compound, symmetry, system, method, remark, result
amorphous InGaZnO_x (In/Ga/Zn molar ratio 2/1/1), -, "In atom (bonded to 5 O; 3.79 Å from the defect) at an O vacancy holding two H (charge +2; as one H on metal and a hydroxyl; the missing O was bonded to 1 In, 1 Ga and 1 Zn; nearest metals Ga at 1.8 Å, Zn at 2.1 Å, In at 2.1 Å, Ga at 3.0 Å and Zn at 3.6 Å)", DFT (r2SCAN), "not checked against measurements; a learned potential made the glass; includes a lasting rearrangement of the glass; without the cell's charged background, about 0.2 eV higher per unit of positive charge; with the core hole its sign may differ", "initial-state ΔBE(In 1s) vs. the In mean in the defect-free film 0.49 eV; In 1s binding energy shift in the initial-state approximation, relative to the same atom without the defect 0.25 eV"
CaF₂ (111), -, "ligand transfer F* + BCl3 → Cl* + BFCl2, which hands Cl to a top Ca atom (originally bonded to 7 F), 1.52 nm² cell", transition-state theory on ωB97M-V//r2SCAN+rVV10, r2SCAN+rVV10 missed its lab check on barriers; a lower path may exist; the products lie above the transition state; the saddle may be that of another motion, "common logarithm of the elementary-step rate constant in s⁻¹ at 150 °C, referenced to the adsorbed state 8.6; common logarithm of the elementary-step rate constant in s⁻¹ at 250 °C, referenced to the adsorbed state 9.3; common logarithm of the elementary-step rate constant in s⁻¹ at 350 °C, referenced to the adsorbed state 9.8"
osmium, P6₃/mmc, "free-standing wire, 0.48 nm across and running along [10-10],, 6 atoms per repeat, 300 K, current along the wire", DFT (r2SCAN), "not checked against measurements; magnetic here, unlike the bulk, perhaps spuriously", conductance in the ballistic limit 2.52 G₀; area-normalized ballistic conductance 1.10 ×10¹⁵ S/m²; bulk-normalized ballistic conductance per area 0.980; conductivity relative to bulk at the same constant relaxation time 0.667; ratio of majority-spin to total ballistic conductance 60 %
amorphous InGaZnO4 with 6.9 OH per nm², -, "surface Zn atom (bonded to 4 O; 2.5 Å below the adsorbate-free surface's top heavy atom) beside intact adsorbed SiMe2(NMe2)2, coverage 0.86 per nm²", PBEsol ΔSCF on r2SCAN+rVV10 geometries, "its lab check passed, but had no case like this; one small patch, and a learned potential made the glass; the surface is metastable, as it has a lower form; its calibration, in a metal, may not carry over; a bond of the surface opens", "E_B(Zn 2p3/2) (adsorbate-free surface E_vac = 0, calibrated to one experimental line) 1025.73 eV"
the reaction 3 Ir(EtCp)(cod)(g) + 5 SiH2I2(g) → Ir3Si5(s) + 3 cyclo[C(CHCH3)CHCHCHCH](g) + 3 CHCCCH(g) + 6 C2H2(g) + 31/2 H2(g) + 10 I(g), -, "cod: 1,5-cyclooctadiene", optB88-vdW//rev-vdW-DF2, "this method missed its lab check, putting depositions too far uphill", ΔE_el for the reaction 43.68 eV; reaction free energy at 200 °C with each gas at 1 bar 20.88 eV; reaction free energy at 300 °C with each gas at 1 bar 16.82 eV; reaction free energy at 400 °C with each gas at 1 bar 12.72 eV
(21-31) twin in hcp Ru doped with Mo at the boundary, -, "substituting on the most compressed Ru site, one solute atom per 0.93 nm²", DFT (r2SCAN), this method missed its lab check, segregation energy relative to a substitutional site in bulk Ru (negative = favorable segregation) 0.09 eV
diamond-cubic Ge, Fd-3m, "Ru on Ge's site, net spin 0 μB at charge 0 and 1 μB at charge -1", HSE06 + one-dimensional multiphonon theory, "the carrier changes its orbital on the way; such values missed their lab check badly, and real capture can be far faster", "direct NMP electron capture cross section, 300 K, charge state 0 2.3e-15 cm²; direct NMP electron capture cross section, 150 K, charge state 0 3.1e-15 cm²; direct NMP electron capture cross section, 450 K, charge state 0 1.8e-15 cm²; electron capture coefficient C_n at 300 K by direct multiphonon capture, initial charge state 0 5.9e-08 cm³/s; E_a of the electron capture cross section around 300 K, defect initially in charge state 0 -0.01 eV"
the reaction C2H5* → C2H4* + H* on Si-terminated NbSi2(10-12), -, -, harmonic transition-state theory on r2SCAN+rVV10//rev-vdW-DF2, "the same calculation in rev-vdW-DF2 missed its lab check on barriers; the barrier may be too low, as DFT didn't follow the whole path", log10(k_f/s⁻¹) at 200 °C -2.8; log10(k_f/s⁻¹) at 300 °C -0.1; log10(k_f/s⁻¹) at 400 °C 1.8; log10 of the reverse reaction rate per site in s⁻¹ at unit coverages and 300 °C 1.3
amorphous SiO2 with 4.1 OH per nm², -, "F atom (in a molecule with no bond to the surface; bonded to Cl) of intact adsorbed ClF3, coverage 0.69 per nm²", r2SCAN ΔSCF on r2SCAN+rVV10 geometries, "not checked against measurements; one small patch, and a learned potential made the glass; the surface is metastable, as it has a lower form; less sure, as electrons probably drifted into a level that the hole pulls down", "F 1s core-electron binding energy shift (ΔCEBE) from F attached to Cl by a bond of 1.61 Å in gaseous ClF₃ -1.61 eV; final-state (screening) part of the F 1s shift (relative to F bonded to Cl in gaseous ClF3, 1.61 Å from its heavy neighbour) -1.47 eV"
reaction Rh(acac)(cod)(g) + 3/4 AlH3(N(CH3)3)(g) → Rh(s) + 3/4 AlH3(g) + CH2CO(g) + 23/4 C2H4(g) + 3/4 HCN(g) + CO(g), -, "acac: acetylacetonate, cod: 1,5-cyclooctadiene", rev-vdW-DF2, "this method missed its lab check, putting depositions too far uphill", ΔE_el for the reaction 8.10 eV; reaction free energy at 200 °C with each gas at 1 bar 1.19 eV; reaction free energy at 300 °C with each gas at 1 bar -0.09 eV; reaction free energy at 400 °C with each gas at 1 bar -1.36 eV
surface step RhF₆* + AlI₃* → RhF₅* + AlFI₃* on the Al/Rh-terminated (110) face of RhAl, -, -, rev-vdW-DF2, this method puts whole depositions too far uphill; an adsorbate has partly split, reaction energy for separately adsorbed reactants and products -4.43 eV
cubic boron arsenide, F-43m, "Sb_B defect, charge +2, no free-carrier scattering, 1e20 defects/cm³", HSE06 (partly with r2SCAN force constants) + T-matrix and Boltzmann transport, "the same calculation in r2SCAN missed its lab check on dopants that give free carriers; from a small supercell, whose images affect the defect strongly", "lattice thermal conductivity (T = 300 K, boundary mean free path Λ_b = 20 nm) 18.7 W/(m·K); lattice thermal conductivity (T = 300 K, boundary mean free path Λ_b = 100 nm) 48.2 W/(m·K); lattice thermal conductivity (T = 300 K, boundary mean free path Λ_b = 1000 nm) 90.5 W/(m·K)"
organosilicate glass (SiCOH) with CH3/Si = 1 (Si₂₂C₂₂O₃₃H₆₆ model), -, "one HF molecule, at one cell's lowest site, centred 2.32 Å from the nearest atom of the undisturbed glass, closest contacts H to O 1.62 Å and F to H 2.41 Å, at rest", r2SCAN+rVV10, the glass is a bond-switching model, maximum guest harmonic frequency in the frozen-host approximation 3380 cm-1; 2nd highest harmonic frequency of the guest (host atoms fixed) 830 cm-1; 3rd highest harmonic frequency of the guest (host atoms fixed) 750 cm-1; 4th largest harmonic wavenumber of the guest species with the host immobilized 200 cm-1; 5th largest harmonic wavenumber of the guest species with the host immobilized 90 cm-1; 6th largest harmonic wavenumber of the guest species with the host immobilized 60 cm-1
gas-phase ion-pair formation e⁻ + Hf(OMe) → Hf⁺ + OCH3⁻ + e⁻, -, -, r2SCAN-D4//ωB97X-D3(BJ), not checked against measurements; an atom's spin-orbit lowering may be too small, thermochemical reaction threshold ΔE(0 K) 10.28 eV
polar orthorhombic (Pca21) Hf0.5Zr0.5O2 with Sn on 6.25% of the cation sites, -, "(111) film at 0% biaxial strain, one quasi-random Hf15Zr15Sn2O64 cell, single domain, axis 1 the long one and 3 along the polarization as counted from fluorite", r2SCAN+rVV10, not checked against measurements, "d33,f (clamped film, out-of-plane) -2.54 pm/V"
[GeF₄(OH)(H₂O)]- in aqueous media, -, "octahedral, singlet", B3LYP-D4/C-PCM with no outer waters, -, distance from the most positive H to its bonded O atom 0.973 Å; ZPE 123.8 kJ mol⁻¹; number of atoms coordinated to Ge 6